## orthorhombic VH (Cccm)
r²SCAN-L results
theoretical electronic band gap: 0.00 eV

## triclinic TaW4Mo (P-1)
LDA results
theoretical electronic band gap: 0.00 eV

## rhombohedral Cu3TaSe3Te (R3m)
AM05 results
theoretical electronic band gap: 1.40 eV

## orthorhombic V4CrMo3 (Fmmm)
r²SCAN results
theoretical electronic band gap: 0.00 eV

## tetragonal CaPd2Au4 (I4/mmm)
HSE12 results
theoretical electronic band gap: 0.00 eV

## tetragonal NiAg4 (I4/m)
SCAN results
theoretical electronic band gap: 0.00 eV

## monoclinic Sc4GeO8 (C2/m)
r²SCAN+D3(BJ) results
theoretical electronic band gap: 4.00 eV

## tetragonal Ni7Al (I4/mmm)
HSE06 results
theoretical electronic band gap: 0.00 eV

## trigonal CsYSe2 (P-3m1)
PBEsol results
theoretical electronic band gap: 1.77 eV

## triclinic MgSc2Se2Te2 (P1)
LDA results
theoretical electronic band gap: 1.58 eV

## orthorhombic In2SeS (Pmn21)
PBEsol results
remark: doubtful: it relaxed to a cell whose proportions differ from the given one's by over 8%
theoretical electronic band gap: 0.55 eV

## SrCd2O3 (Immm), on the lattice of SrZn2O3
DD-r²SCANH results
theoretical electronic band gap: 2.20 eV

## orthorhombic CaLa2AgAl3Ge2 (Amm2)
rev-vdW-DF2 results
theoretical electronic band gap: 0.00 eV

## tetragonal Yb3LuCo8 (P-4m2)
PBEsol results
theoretical electronic band gap: 0.00 eV

## Ti2RuRh (Fm-3m)
M06-SX results
theoretical electronic band gap: 0.00 eV

## Mg4PdAl (I422)
HSE12s+SOC results
theoretical electronic band gap: 0.00 eV